Calculated properties

| Crystal | Symmetry | Functional | Result |
|---|---|---|---|
| MgSiAsP | Cc | r²SCAN | mass per unit volume 2.98 g/cc; signed distance to the hull of all other phases (positive above) 2 meV atom⁻¹; cohesive energy 3.63 eV per atom |
| PdPt₃ | I4/mmm | r²SCAN | mass per unit volume 18.90 g/cc; signed distance to the hull of all other phases (positive above) 0 meV atom⁻¹; cohesive energy 5.31 eV per atom; N(E_F) 1.41 per eV per atom |